First-principles data

Q: What does GGA-PBE give for the (010) surface of YSc2N3 [Immm] (4.7 Å film)?
A: The E_vac − E_CBM is 2.57 eV.

Task: estimate the PBE0@PBE result for a (11-20)-oriented GaAlB2N4 surface [P3m1, no. 156] (7.2 Å thick).
Answer: theoretical min. direct gap 4.162 eV